crystal; symmetry; case; method; remark; result
Ta(110) with a terrace Br density of 3.3 per nm²; -; etch step *TaBr + *Br → TaBr2(g) (the Ta is an adatom, and takes Br from the terrace), 1.23 nm² surface cell; RPBE//r2SCAN+rVV10; "not checked against measurements; its electronic state is in doubt; the saddle may be that of another motion"; "E_act 0.49 eV; transition-state energy relative to the adsorbed products 0.14 eV"
Hf(NMe2)4 adsorbed on bare 4H-SiC(11-20); -; coverage 0.93 per nm², intact; HSE06-D3//r2SCAN+rVV10; "the same calculation in r2SCAN+rVV10 missed its lab check; partly dissociated, with a bond stretched by over 18%"; adsorption energy E_ads (negative = exothermic) -6.11 eV
ZrN(100) + 2.4 H/nm² (adsorbed on the bare surface); -; removal of one surface atom as ZrH(g), 0.84 nm² surface cell; rev-vdW-DF2//r2SCAN+rVV10; "not checked against measurements; an upper bound"; removal energy of the most easily removed site found, with surface species providing any ligands 8.86 eV
elementary step Ru(C2H5)Cp(CO)2* → Ru(CH3CH)Cp(CO)2* + H* on the Ru(10-15) surface precovered with 8.9 NH species per nm²; -; surface cell area 1.69 nm²; harmonic transition-state theory on optB88-vdW//rev-vdW-DF2; "the same calculation in rev-vdW-DF2 missed its lab check on clean surfaces' barriers; may be too fast, as any rise to the separated fragments isn't counted"; "base-10 logarithm of the forward reaction rate constant in s⁻¹ at 200 °C 11.5; base-10 logarithm of the forward reaction rate constant in s⁻¹ at 300 °C 11.7; base-10 logarithm of the forward reaction rate constant in s⁻¹ at 400 °C 11.9; log10 of the reactive sticking coefficient at 300 °C, neglecting site blocking by the layer 0.0"
a 6-atom Mn cluster on Al(111); -; unreacted with the surface; r2SCAN+rVV10; "this method missed its lab check; a larger cell may hold a lower, longer shape; rests on an intact structure that is metastable against reacting with the surface"; E_upright/heaped − E_flat 0.21 eV
monoclinic-phase ZrO2 (P21/c) with 1.56% of anion sites occupied by N and 1.56% by Cl; -; Zr32O62NCl supercell, zero stress; DFT-HSE06; not checked against measurements; average ion-clamped dielectric constant ε_∞ 4.60
Si(110) (rest of the surface covered with H); -; "reaction SnCl3* + H* → SnCl2* + HCl(g) (elimination from an adsorbed fragment; the group's Cl leaves with the other site's H, and its Sn atom bonds to that site) at two bonded surface atoms (Ge-SnCl3 and Ge-H), 1.25 nm² supercell"; r2SCAN+rVV10; not checked against measurements; "ΔE_rxn (to separated products) 2.11 eV; ΔE_rxn to the adsorbed products, prior to product desorption 1.96 eV; desorption energy E_des of the gaseous product 0.15 eV"
O interstitial (O_i) near the interface, m-HfO2(001) on a-SiO2; -; 5.5 Å from interface 1 in a-SiO2, bonded to 1 O for q = +2 and to 2 Si for q = -2; DFT-r2SCAN; "one site in one model; includes a wider rearrangement of the stack; the defect moves or rebonds away from this site; its depth differs with its charge; the same calculation in HSE06 missed its lab check"; "effective correlation energy U (negative for negative-U behavior), charge state +1 -0.69 eV; effective correlation energy U (negative for negative-U behavior), charge state 0 1.43 eV"
reaction ZrF4(g) + SiH2Cl2(g) → Zr(SiHCl2)F3(g) + HF(g); -; -; transition-state theory with Eckart tunneling on r2SCAN-D4//ωB97X-D3(BJ); not checked against measurements; "common logarithm of the high-pressure limiting rate coefficient in cm³ molecule⁻¹ s⁻¹ at 100 °C -40.7; common logarithm of the high-pressure limiting rate coefficient in cm³ molecule⁻¹ s⁻¹ at 200 °C -34.9; common logarithm of the high-pressure limiting rate coefficient in cm³ molecule⁻¹ s⁻¹ at 300 °C -31.2; common logarithm of the high-pressure limiting rate coefficient in cm³ molecule⁻¹ s⁻¹ at 400 °C -28.6"
interstitial O near the interface of SiO2 on Si(110); -; 4.8 Å into the amorphous SiO2 from interface 1, bonded to 2 Si at charge 0, bonded to 2 Si at charge -2; DFT-HSE06; "one site in one model; the defect moves or rebonds away from this site; its depth differs with its charge"; "net spin magnetic moment in charge state -1 1 μ_B; nearest-neighbour distance of the O atom (O–Si), q = -1 1.622 Å; partial charge of the oxygen atom from intrinsic atomic orbitals, charge state -1 -0.93 e; largest Hirshfeld atomic magnetic moment, on O, in charge state -1 0.54 μ_B"
hydroxylated m-HfO2(-111) with 2.3 terminal and 2.3 bridging OH groups per nm²; -; "band of the rock of CH3 bonded to C (mixed with the twist of CH2 bonded to Al and C; the higher in wavenumber of 2 such; one mode per cell) at the reacting site after the step O-H* + AlEt3 → O-AlEt2* + C2H6, cell area 1.3 nm²"; r2SCAN+rVV10; "such values missed their lab check in r2SCAN+rVV10; the product may have lower forms"; "harmonic vibrational wavenumber ν̃ 1196 cm-1; harmonic frequency ω of the deuterated analog (D for H) 937 cm-1"
m-zirconium dioxide; -; complex formed by a Sr-on-Zr substitution and a Nb-on-Zr substitution, charge 0, spin 1/2, about C1 symmetry, nucleus: Zr with 7 O at 2.04 to 2.32 Å, 3.91 Å from the atom with the most spin; r2SCAN on HSE06 geometries; "this charge is never the stable one; the sign means little, as η is near 1"; ⁹¹Zr nuclear quadrupole coupling constant (NQCC) 23.8 MHz
second transition state in the aqueous cleavage of the Zn-O bond of Zn(OH)(H2O)2-OIn(OH)2(H2O) (a cluster model of an oxide of In, Ga, Zn or Sn, such as IGZO or ITO) by HCl; -; "3 further explicit waters, etchant at 1 mol/L, its parts already together, a path on which the metal first binds the new group; at this point: Zn-O forms and Zn-O breaks"; B3LYP-D4/C-PCM; -; "Zn–O(leaving group) distance 2.498 Å; imaginary frequency (absolute value) 92 cm-1; d(Zn–O) of the forming bond 2.127 Å; angle of the bond being formed to the leaving-group bond 66 deg"
conversion of Ni(CH3N(CH2)CH2CH2N(CH3)CH3)Cl2* to NiCl2* plus CH3N(CH2)CH2CH2N(CH3)CH3* on the NiAl(100) slab terminated by aluminum; -; -; r2SCAN+rVV10//rev-vdW-DF2; this method puts whole depositions too far uphill; reaction energy E_rxn, non-interacting separate adsorbates 0.29 eV
rhombohedral LAO; R-3c; Cr-on-Al substitution, total magnetic moment 2 μB for q = +1 and 3 μB for q = 0; DFT-r2SCAN; such energies were too low in their lab check; "vertical emission energy for radiative capture of an electron by the defect in charge state +1 2.43 eV; vertical absorption energy for exciting an electron from the defect at charge 0 to the conduction band 4.15 eV; vertical transition energy for radiative hole capture, initial charge state 0 0.24 eV; E_opt (vertical), hole photoionization to the valence band from charge +1 1.96 eV"
cubic Al3 As4 In1; P-43m; P interstitial defect, ordered phase of the alloy; DD-RSH-CAM; -; "shortest P–Al separation, defect charge +1 2.25 Å; shortest P–Al separation, defect charge -1 2.27 Å"
aluminum nitride; -; complex formed by a vacancy on the N sublattice and an Y-on-Al substitution, ground-state structure at each charge state q; DD-r2SCAN; not checked against measurements; "E(+/0) - E_VBM 4.25 eV; pressure coefficient of ε(+1/0) − E_V 4 meV/GPa; d[E_C − ε(+1/0)]/dP 40 meV/GPa"
clean GaN(10-10) surface; -; "surface Ga atom (bonded to 3 N, and to O of the adsorbate; 0.1 Å above the adsorbate-free surface's top heavy atom) beside reacted iPrOH (split into C3H7O (on Ga) and H (on N)), surface concentration Γ = 1.01 nm⁻²"; r2SCAN ΔSCF on r2SCAN+rVV10 geometries; "its lab check passed, but had no case like this; its calibration, in a metal, may not carry over; other products may be lower"; Ga 2p3/2 binding energy (referenced to the vacuum level of the adsorbate-free surface, calibrated to one measured line) 1121.72 eV
clean Rh(111) surface; -; "C atom (bonded to H and 2 C, and to Rh of the surface; one of 6 alike) of intact adsorbed CoCp2, surface concentration Γ = 1.01 nm⁻²"; r2SCAN+rVV10; "partly dissociated, with a bond stretched by over 18%; includes a rearrangement of the slab"; "C–H bond length 1.08 Å; d_min(C–C) 1.43 Å; longest C–C bond 1.47 Å; C(adsorbate)-Rh(surface) bond distance 2.16 Å; height z (z = 0 at the top heavy atom of the adsorbate-free surface) 2.2 Å"
amorphous indium gallium zinc oxide with an atomic ratio of In:Ga:Zn = 1:4:1; -; "O atom (bonded to 2 Ga and 2 Zn; 2.97 Å from the defect) at interstitial H (charge +1; as a hydroxyl; nearest metals Ga at 2.3 Å, Ga at 2.4 Å, Zn at 2.5 Å, Zn at 2.6 Å and Ga at 3.1 Å)"; LAK on r2SCAN geometries; "such values missed their lab check; a learned potential made the glass"; ¹⁷O C_Q 4.13 MHz
NiCl2* dissociating to NiCl* and Cl* on δ-Ni2Si(100) (b < a < c), Ni-terminated and precovered with 22.9 Ni/nm²; -; surface cell area 1.05 nm²; harmonic transition-state theory on RPBE//rev-vdW-DF2; no saddle was found on the path; "log10 of the reverse rate constant in s⁻¹ at 300 °C, per site at unit coverages 10.6; log10 of the reactive sticking coefficient at 300 °C 0.0"
gas-phase reaction Mo(MeCp)(CO)(NO) + C6H5OH → MoH(OC6H5)(MeCp)(CO)(NO); -; "second reactant: a molecular model of a phenolic hydroxyl; surface modeled: an oxidised carbon mask, or a resist"; PBE0-D3(BJ)//ωB97X-D3(BJ); not checked against measurements; activation enthalpy at 298 K relative to the separated reactants on the singlet surface -26.3 kJ/mol
CH3C(CH2)OH adsorbed on W(110); -; -; r2SCAN+rVV10//rev-vdW-DF2; the same calculation in rev-vdW-DF2 missed its lab check on binding energies; "harmonic-oscillator adsorption free energy at 10 Pa, 200 °C -1.05 eV; harmonic-oscillator adsorption free energy at 10 Pa, 300 °C -0.76 eV; harmonic-oscillator adsorption free energy at 10 Pa, 400 °C -0.48 eV"
interstitial hydrogen close to the interface of nitridated SiO2 on the polar faces of 4H-SiC; -; d = 0.2 Å into a-SiO2 from interface #2, 4H-SiC(000-1) (C face)/SiO2 (nitrided), CN = 1 (to N) for q = +1, CN = 1 (to C) for q = -1; HISS; "one site in one model; shallow levels aren't counted; includes a wider rearrangement of the stack; its rebonding leaves an atom further out short of a bond"; "favored charge state with the Fermi energy at the 4H-SiC VBM 1 e; stable charge q for a Fermi energy at the 4H-SiC conduction-band edge -1 e"
O vacancy near the interface of amorphous HfO2 on one-layer WSe2; -; 4-coordinated site (all Hf) in amorphous HfO2, 4.6 Å away from interface 1; HSE06+D3(BJ); "one site in one model; one charge is only metastable; a lower structure may be missing; this method missed its lab check"; "ε(+2/+1) − E_VBM (monolayer WSe2) 1.91 eV; depth of the (+2/+1) trap level below the conduction band edge of monolayer WSe2 -0.16 eV; (+2/+1) charge transition level above the a-HfO2 VBM 4.25 eV; E_C − E_t (+2/+1, a-HfO2) 1.30 eV"
La2Si2O7 in non-crystalline form; -; one Kr atom; rev-vdW-DF2 on r2SCAN+rVV10 geometries; "not checked against measurements; a learned potential made the glass; in some cells a lower path may be missing, or the top is approximate, as no saddle converged, or what the saddle joins is unconfirmed, or one of the path's saddles is unconfirmed, so the barrier may be too low, or the energy may include a settling of the glass, or the gas only turns or shifts at the saddle"; median percolation barrier for permeation through 5 glass cells, each measured from the free gas 3.31 eV
monoclinic gallium(III) oxide; -; Li-on-Ga substitution, charge 0, spin 1, on the Ga site with 4 O at a mean 1.84 Å, about C1 symmetry, nucleus: O with 2 Ga at 1.89 to 2.01 Å and 1 Li at 1.94 Å, 2.98 Å from the atom with the most spin; DFT-HSE06; -; "principal component of A(¹⁷O) with the smallest absolute value 33.6 MHz; ¹⁷O A-tensor eigenvalue of intermediate magnitude 34.3 MHz; ¹⁷O HFC principal value A_ii (greatest in magnitude) -156 MHz; core contribution to the ¹⁷O Fermi contact term 54.3 MHz"
rutile germania; P42/mnm; Mn-on-Ge substitution, charge 0, spin 3/2, about D2h symmetry, nucleus: O with 2 Ge at 1.87 to 1.91 Å and 1 Mn at 1.88 Å, 1.88 Å from the atom with the most spin, mean of 4 alike; r2SCAN on HSE06 geometries; -; "¹⁷O quadrupolar coupling constant C_Q 7.40 MHz; N↑ − N↓ in the atom's Voronoi cell 0.032 electrons"
CuAu-I ordered InGaAs2; -; complex formed by a Zn-on-Ga substitution and a Si-on-In substitution, In and Ga in alternate (001) planes (the real alloy is mostly random), charge 0, C1 symmetry, local vibrational mode: the highest of 3; HSE06 at r2SCAN's lattice; -; harmonic vibrational frequency (64-site supercell, single k-point) 381 cm-1
amorphous In-Ga-Zn oxide (In:Ga:Zn = 2:3:1); -; "O atom (bonded to 3 In and 1 Zn; 3.58 Å from the defect) at an O vacancy (charge +2; the missing O was bonded to 4 In; nearest metals In at 2.0 Å, In at 2.3 Å, In at 2.3 Å, In at 2.4 Å and Ga at 3.8 Å)"; HSE06 on r2SCAN geometries; "such values missed their lab check; a learned potential made the glass; includes a lasting rearrangement of the glass"; ¹⁷O C_Q 1.31 MHz
sphalerite (zinc sulphide); -; Ag-on-Zn substitution, ground-state structure at each charge state q; DFT-HSE06; not checked against measurements; "relaxation volume ΔV_rel of the 0 charge state 6.3 Å3; (dE_f/dε_∥)_min over orientations, (001) biaxial strain, tension positive, q = 0 -78 meV/%; biaxial strain coefficient of the defect formation energy ((001) plane, tensile positive), highest value over all orientations, charge state 0 2 meV/%; strain derivative of the defect formation energy for uniaxial stress along [110] (tensile strain positive), charge state 0, minimum over defect orientations -39 meV/%; dE_f/dε for uniaxial stress ∥ [110] (ε > 0 in tension, q = 0, max. over orientations) 1 meV/%"
silicon dangling bond backed by one germanium, one oxygen and one silicon atom near the interface of HfO2/SiO2 on Si0.5Ge0.5(001) strained to the silicon lattice; -; 0.7 Å into the Si0.5Ge0.5 from interface 1, the upper (001) face of Si0.5Ge0.5 against SiO2, total charge 0, reaction: among the atoms of Si• + H2S, a step that breaks Ge-Si, Hf-S and S-H and forms Si-H and Si-S; RPBE; "one path at one site in one model; a more direct path may be much lower; not checked against measurements"; "forward reaction barrier 2.07 eV; energy of the transition state relative to the final state 2.13 eV"